DFT results

Task: estimate the r²SCAN+rVV10 with PBEsol's Born charges and ε∞ result for a (111)-oriented SrTiO3/SrHfO3 perovskite superlattice (period of 3 + 1 cation planes, relaxed to zero stress, P-1, pseudocubic frame with a ≤ b ≤ c, mechanically clamped single-domain response at 0 K) (remark: this method missed its lab check; omits the quantum motion that keeps real SrTiO3 non-polar).
Answer: lowest principal static dielectric constant 112, principal static dielectric constant ε2 (ε1 ≤ ε2 ≤ ε3) 189 and highest principal value of the static permittivity tensor 258

Task: estimate the r²SCAN+rVV10 result for the band of the Si-I stretch of I bonded to Si (mixed with the skeletal bend at SiH2 bonded to I and O; one mode per cell) at the reacting site before the step O-SiH2I* + H2O → O-SiH2(OH)* + HI (earlier: SiH2I2 binds at O-H and loses I as HI) on α-cristobalite SiO2(101) surface with 4.9 single silanol groups per nm² (lateral cell size 1.6 nm²) (remark: such values missed their lab check in r2SCAN+rVV10; less sure, as it couples to atoms that were held).
Answer: harmonic vibrational frequency 356 cm⁻¹ and harmonic frequency with H replaced by D 346 cm⁻¹

Task: estimate the ωB97M-V without VV10//ωB97X-D3(BJ) result for gaseous P(tBu)Cl2 (name: (tert-butyl)dichlorophosphine) (remark: not checked against measurements).
Answer: mean static electronic polarizability volume α′ 15.5 Å³

Task: estimate the HSE06 on r²SCAN geometries result for an O atom (bonded to 1 In, 1 Ga and 2 Zn; 3.97 Å from the defect) at an O vacancy holding two H (charge 0; as two H on metals; the missing O was bonded to 2 In and 1 Zn; nearest metals In at 2.0 Å, In at 2.4 Å, Zn at 3.2 Å, Ga at 3.3 Å and Ga at 3.6 Å) in amorphous InGaZnO4 (remark: such values missed their lab check; a learned potential made the glass).
Answer: ¹⁷O C_Q 3.11 MHz

Task: estimate the DFT (r2SCAN) result for interstitial F in amorphous Ga-Zn oxide (Ga:Zn = 1:1) (charge -1, as a fluoride ion, with F bonded to Zn at 1.87 Å, Zn at 2.02 Å) (remark: a learned potential made the glass).
Answer: highest harmonic vibrational frequency of the defect atoms (host fixed) 482 cm⁻¹ and QTAIM charge of that F atom -0.78 e

Task: estimate the r²SCAN+rVV10//rev-vdW-DF2 result for CH3O(ads) → HCHO(ads) + H(ads) on C54-TiSi2(131) (Si/Ti termination, a < b < c) (remark: the same calculation in rev-vdW-DF2 missed its lab check; the surface itself rearranges; the barrier may be too low, as DFT didn't follow the whole path).
Answer: intrinsic activation energy of the surface step, from the adsorbed reactant 1.41 eV

Task: estimate the r²SCAN+rVV10//rev-vdW-DF2 result for the reaction Al(CH3CH(CH2)CH3)2(CH2CHCH2)* → Al(CH3CH(CH2)CH3)(CH2CHCH2)* + CH3CH(CH2)CH3* on Al/Co-terminated CoAl(110) (remark: the same calculation in rev-vdW-DF2 missed its lab check; the slab's lower magnetic state isn't used).
Answer: energy of the activated complex relative to the reactant in the gas phase -3.21 eV

Task: estimate the optB88-vdW//r²SCAN+rVV10 result for HfI4 adsorbed on a full inhibitor layer of (dimethylamino)trimethylsilane (bound by SiMe3(NMe2) → SiC5H14N* + ½ H2; 1.9 per nm²), less one molecule per cell, on pristine Ru(0001) (lateral cell area: 1.57 nm²) (remark: not checked against measurements).
Answer: non-dissociative adsorption energy (negative if bound) -4.28 eV

Q: What does ωB97M-V//ωB97X-D3(BJ) give for gaseous CF3SF5 (name: trifluoromethylsulfur pentafluoride) (remark: probably too low, as the hole spreads too widely)?
A: The ionisation energy (vertical) is 13.69 eV.

Q: What does r²SCAN+rVV10 give for a rearranged form of bare β-Ga2O3(010), after replacing 5.1 O per nm² by S (1.37 nm² cell)?
A: The Q_Bader (mean, before modification) of surface Ga that ends up bonded to 2 added S is 1.92 e, the avg. Bader partial charge, surface Ga carrying 2 added S, after modification is 1.62 e, the avg. Ga-O back bond length, surface before modification, intact bonds, surface Ga with 2 added S is 1.963 Å and the mean interatomic distance along intact Ga–O back bonds in the modified surface, for surface Ga binding 2 added S is 1.961 Å.

Q: What does B2GP-PLYP-D3(BJ)//ωB97X-D3(BJ) give for the gas-phase ion-pair formation e⁻ + n-C3F7I → n-C3F7⁺ + I⁻ + e⁻ (parent molecule: heptafluoro-1-iodopropane) (remark: not checked against measurements)?
A: The 0 K thermochemical threshold energy is 8.38 eV.

Q: What does r²SCAN+rVV10+SOC give for free-standing 2H-MoSe2 monolayer with I at the Se site (remark: such values missed their lab check)?
A: The transition level ε(+/0) measured from the VBM is 0.88 eV, the transition level ε(+/0) measured down from the CBM is 0.58 eV, the Fermi-level position of the +1/0 charge-state transition, with the vacuum level as zero is -4.60 eV, the transition level ε(0/-) measured from the VBM is 1.59 eV, the transition level ε(0/-) measured down from the CBM is -0.13 eV and the Fermi-level position of the 0/-1 charge-state transition, with the vacuum level as zero is -3.89 eV.

Task: estimate the DFT (LDA) result for perovskite (CaTiO3)_8 containing 1 Ca-site Y and 1 Ti-site Al (one quasirandom arrangement, vanishing stress tensor, sp. gr. P1, pseudocubic directions labeled so that a ≤ b ≤ c) (remark: the same calculation in r2SCAN+rVV10 missed its lab check; the cell is polar, so this may be a frozen ferroelectric's response).
Answer: a-axis soft-mode frequency 94 cm⁻¹, soft-mode frequency along the b axis 94 cm⁻¹, soft-mode frequency (E ∥ c) 137 cm⁻¹, relative weight of the soft mode in the phonon part of the permittivity (E ∥ a) 0.11, b-axis soft-mode contribution normalized to the b-axis ionic dielectric constant 0.13 and fraction of the c-axis ionic permittivity due to the soft mode 0.36

Task: estimate the PBEsol ΔSCF on r²SCAN+rVV10 geometries result for a C atom (bonded to 3 H and In) of intact adsorbed InMe3 on bare AlN(10-10) (coverage 1.08 per nm²) (remark: its lab check passed, but had no case like this; partly dissociated, with a bond stretched by over 18%; at best metastable, as a reacted form is lower).
Answer: binding energy Eb of the carbon 1s level with respect to the vacuum level of the surface without adsorbates (calibrated to one measured line) 289.26 eV

Task: estimate the rev-vdW-DF2 result for AlH2F* on γ-TiAl(110) with Al termination (remark: this method missed its lab check; a bond is so stretched that an adsorbate may be little more than its pieces).
Answer: adsorption energy (negative values indicate binding) -1.99 eV and formation energy E_f with respect to solid aluminum and gaseous HF and H2 -2.44 eV

Task: estimate the r²SCAN+rVV10 result for the etch step *AgCl + *Cl → AgCl2(g) (the Ag is an adatom, and takes Cl from the terrace) on Ag(111) with 0.9 Cl per nm² on its terrace (1.15 nm² cell) (remark: the saddle may be that of another motion).
Answer: Ag-Cl separation at the saddle point (bond formed in the reaction) 3.44 Å, Ag–Cl separation at the saddle point (shortest of 3 bonds broken in the reaction) 2.62 Å, length of the longest of 3 scissile Ag-Cl bonds in the transition-state geometry 2.68 Å and lower bound on the imaginary frequency of the transition state 30 cm⁻¹